{"formula": "Mo2 adsorbed on single-layer 1T-PtSe2", "case": "most stable cluster geometry obtained, surface reaction not included", "xc": "HSE06+D3(BJ)//r2SCAN+rVV10", "remark": "the same calculation in r2SCAN+rVV10 missed its lab check; rests on an intact structure that is metastable against reacting with the surface", "mean adsorption energy per atom relative to free atoms (positive = exothermic) [eV]": 2.43}
{"formula": "3-atom bismuth cluster on the (111) surface of silicon, each top Si atom capped by one H", "case": "most stable cluster geometry obtained, surface reaction not included", "xc": "PBEsol", "remark": "the same calculation in r2SCAN+rVV10 missed its lab check", "mean adsorption energy per atom relative to free atoms (positive = exothermic) [eV]": 1.93}
{"formula": "a 2-atom Pt cluster on monolayer WSe2", "case": "lowest form found, unreacted with the surface", "xc": "rev-vdW-DF2", "remark": "the same calculation in r2SCAN+rVV10 missed its lab check; the program warned about an electronic state; the flat form isn't level", "mean adsorption energy per atom relative to free atoms (positive = exothermic) [eV]": 2.90}
{"formula": "2-atom platinum nucleus on the clean α-Al2O3(0001) surface", "case": "most stable cluster geometry obtained, surface reaction not included", "xc": "PBEsol", "remark": "the same calculation in r2SCAN+rVV10 missed its lab check; the program warned about an electronic state; the flat form isn't level", "mean adsorption energy per atom relative to free atoms (positive = exothermic) [eV]": 3.55}
{"formula": "Ni3 adsorbed on single-layer 1T-HfS2", "case": "most stable cluster geometry obtained, surface reaction not included", "xc": "rev-vdW-DF2", "remark": "the same calculation in r2SCAN+rVV10 missed its lab check; the program warned about an electronic state", "mean adsorption energy per atom relative to free atoms (positive = exothermic) [eV]": 4.13}
{"formula": "Rh_4 on the (101) surface of α-cristobalite SiO2 bearing 4.9 F atoms per nm²", "case": "most stable cluster geometry obtained, surface reaction not included", "xc": "HSE06+D3(BJ)//r2SCAN+rVV10", "remark": "the same calculation in r2SCAN+rVV10 missed its lab check; rests on an intact structure that is metastable against reacting with the surface", "mean adsorption energy per atom relative to free atoms (positive = exothermic) [eV]": 2.06, "dissociation energy into adsorbed 2-atom and 2-atom clusters [eV]": 3.60}
{"formula": "Rh_6 cluster on the clean m-HfO2(-111) surface", "case": "most stable cluster geometry obtained, surface reaction not included", "xc": "HSE06+D3(BJ)//r2SCAN+rVV10", "remark": "the same calculation in r2SCAN+rVV10 missed its lab check", "mean adsorption energy per atom relative to free atoms (positive = exothermic) [eV]": 3.34, "dissociation energy into adsorbed 4-atom and 2-atom clusters [eV]": 1.47}
{"formula": "Pt ad-cluster of 6 atoms on a freestanding MoS2 sheet one layer thick, lacking one in 16 of its top S atoms", "case": "most stable cluster geometry obtained, surface reaction not included", "xc": "PBEsol", "remark": "the same calculation in r2SCAN+rVV10 missed its lab check; the program warned about an electronic state", "mean adsorption energy per atom relative to free atoms (positive = exothermic) [eV]": 5.02}